1. thallium indium iodide Tl4InI5 (space group #71), (010) face, 10.3 Å film: DFT-HSE06 mean distance to the nearest neighbour 3.461 Å, distance between the film's outermost nuclei 6.984 Å, shortest distance between two atoms 3.415 Å
2. Ga3PAs2, (010) thin film, about 10 Å thick ({10-10} on the underlying hexagonal axes), with Sb for the outermost As: DFT-PBEsol mean distance to the nearest neighbour 2.415 Å, height between the outermost atoms 9.010 Å, distance from a replaced site to the nearest atom of the rest of the film 2.542 Å
3. Rh2AgZn3 (space group Cmmm), (010) surface, 6.3 Å film: DFT-r2SCAN mean distance to the nearest neighbour 2.579 Å, distance between the film's outermost nuclei 4.646 Å, shortest distance between two atoms 2.524 Å
4. Sc2N (space group P63mc), (11-20) surface, 6.4 Å film: DFT-r2SCAN mean distance to the nearest neighbour 2.084 Å, distance between the film's outermost nuclei 4.864 Å, shortest distance between two atoms 2.018 Å
5. AgCrTe2 (space group R-3m), (10-10) surface, 4.5 Å film: DFT-r2SCAN mean distance to the nearest neighbour 2.665 Å, distance between the film's outermost nuclei 3.654 Å, shortest distance between two atoms 2.642 Å
6. Zr3Ir2PdAl3 intermetallic (space group #189), (10-10) face, 6.2 Å film: DFT-r2SCAN mean distance to the nearest neighbour 2.607 Å, distance between the film's outermost nuclei 4.713 Å, shortest distance between two atoms 2.535 Å
7. Ir2ZnAl intermetallic (space group #225), (110) face, 8.5 Å film: DFT-r2SCAN mean distance to the nearest neighbour 2.555 Å, distance between the film's outermost nuclei 6.765 Å, shortest distance between two atoms 2.525 Å
8. indium gallium phosphide In3Ga2P5 (space group #5), (100) face, 9.0 Å film: DFT-r2SCAN mean distance to the nearest neighbour 2.422 Å, distance between the film's outermost nuclei 9.185 Å, shortest distance between two atoms 2.231 Å
9. NiAu2In intermetallic (space group #139), (100) face, 8.1 Å film: DFT-r2SCAN mean distance to the nearest neighbour 2.714 Å, distance between the film's outermost nuclei 7.004 Å, shortest distance between two atoms 2.575 Å
10. Y3Sc2 intermetallic (space group #166), (11-20) face, 3.4 Å film: DFT-r2SCAN mean distance to the nearest neighbour 3.273 Å, distance between the film's outermost nuclei 1.976 Å, shortest distance between two atoms 3.212 Å
11. Pt2Sn3 intermetallic (space group #167), (10-11) face, 11.1 Å film: DFT-r2SCAN mean distance to the nearest neighbour 2.622 Å, distance between the film's outermost nuclei 9.688 Å, shortest distance between two atoms 2.599 Å
12. lead hexafluorozirconate, (110) thin film, about 9 Å thick, with Br for the outermost F: DFT-PBEsol mean distance to the nearest neighbour 2.196 Å, height between the outermost atoms 10.04 Å, distance from a replaced site to the nearest atom of the rest of the film 2.686 Å
13. hafnium iridium arsenide Hf4IrAs (space group #124), (101) face, 4.2 Å film: DFT-r2SCAN mean distance to the nearest neighbour 2.640 Å, distance between the film's outermost nuclei 2.878 Å, shortest distance between two atoms 2.477 Å
14. LaAu2ZnAl intermetallic, (100) thin film, about 8 Å thick, with Si for the outermost Al: DFT-PBEsol mean distance to the nearest neighbour 2.625 Å, height between the outermost atoms 6.256 Å, distance from a replaced site to the nearest atom of the rest of the film 2.409 Å
15. Mn2FeB2 (space group P4/mbm), (101) surface, 7.7 Å film: DFT-PBEsol mean distance to the nearest neighbour 1.978 Å, distance between the film's outermost nuclei 7.100 Å, shortest distance between two atoms 1.779 Å
16. SrHg3 intermetallic (space group #194), (0001) face, 7.6 Å film: DFT-r2SCAN mean distance to the nearest neighbour 3.281 Å, distance between the film's outermost nuclei 5.447 Å, shortest distance between two atoms 3.162 Å
17. yttrium palladium zinc germanide Y3PdZn3Ge2 (space group #189), (10-10) face, 17.8 Å film: DFT-r2SCAN mean distance to the nearest neighbour 2.726 Å, distance between the film's outermost nuclei 16.79 Å, shortest distance between two atoms 2.623 Å
18. BaPtNiAl5 intermetallic (space group #44), (100) face, 6.2 Å film: DFT-r2SCAN mean distance to the nearest neighbour 2.559 Å, distance between the film's outermost nuclei 4.675 Å, shortest distance between two atoms 2.345 Å
19. SiAsS (space group #2), ultrathin sheet, 2 layers: HSE06+D3 mean distance to the nearest neighbour 2.226 Å, height between the outermost atoms 8.409 Å, mean spacing of the layers 5.632 Å
20. FrCuO2 (space group Cmcm), (100) surface, 5.5 Å film: DFT-HSE06 mean distance to the nearest neighbour 2.084 Å, distance between the film's outermost nuclei 3.588 Å, shortest distance between two atoms 1.810 Å
21. TiNbMo2 intermetallic (space group #225), (110) face, 4.5 Å film: DFT-r2SCAN mean distance to the nearest neighbour 2.609 Å, distance between the film's outermost nuclei 2.156 Å, shortest distance between two atoms 2.608 Å
22. RuIr3Co intermetallic, (001) thin film, about 10 Å thick (on the ordered crystal's own axes), with Ni for the outermost Ir: DFT-PBEsol mean distance to the nearest neighbour 2.552 Å, height between the outermost atoms 8.042 Å, distance from a replaced site to the nearest atom of the rest of the film 2.552 Å
23. MgYPt2 (space group P4/mmm), (110) surface, 9.8 Å film: DFT-PBEsol mean distance to the nearest neighbour 2.759 Å, distance between the film's outermost nuclei 7.546 Å, shortest distance between two atoms 2.725 Å
24. (100) Cd5S2Te3 surface (space group #44), 6.6 Å film: DFT-HSE06 mean distance to the nearest neighbour 2.617 Å, distance between the film's outermost nuclei 5.125 Å, shortest distance between two atoms 2.478 Å
25. YO (space group R-3m), (11-20) surface, 10.7 Å film: DFT-r2SCAN mean distance to the nearest neighbour 2.186 Å, distance between the film's outermost nuclei 9.243 Å, shortest distance between two atoms 2.142 Å
26. RuCoNi (space group I4mm), (110) surface, 10.8 Å film: DFT-r2SCAN mean distance to the nearest neighbour 2.457 Å, distance between the film's outermost nuclei 9.118 Å, shortest distance between two atoms 2.383 Å
27. (110) orthorhombic barium vanadium trisulfide surface, 23.0 Å film: DFT-PBEsol mean distance to the nearest neighbour 2.442 Å, distance between the film's outermost nuclei 21.04 Å, shortest distance between two atoms 2.194 Å
28. NbCu2, (110) film, about 10 Å thick ({100} on the underlying cubic axes), with Ru for the outermost Cu: DFT-PBEsol mean distance to the nearest neighbour 2.569 Å, height between the outermost atoms 8.137 Å, distance from a replaced site to the nearest atom of the rest of the film 2.589 Å
29. (010) In2AlNP2 surface (space group #44), 9.8 Å film: DFT-r2SCAN mean distance to the nearest neighbour 2.253 Å, distance between the film's outermost nuclei 8.622 Å, shortest distance between two atoms 1.933 Å
30. scandium copper germanide ScCuGe (space group #189), (10-10) face, 22.3 Å film: DFT-r2SCAN mean distance to the nearest neighbour 2.586 Å, distance between the film's outermost nuclei 21.42 Å, shortest distance between two atoms 2.461 Å
31. gold gallium tin antimonide Au4GaSnSb2 (space group #139), (100) face, 11.2 Å film: DFT-r2SCAN mean distance to the nearest neighbour 2.712 Å, distance between the film's outermost nuclei 9.009 Å, shortest distance between two atoms 2.625 Å
32. (10-10) δ-Pd2Al3 surface, 18.2 Å film: DFT-r2SCAN mean distance to the nearest neighbour 2.512 Å, distance between the film's outermost nuclei 16.85 Å, shortest distance between two atoms 2.446 Å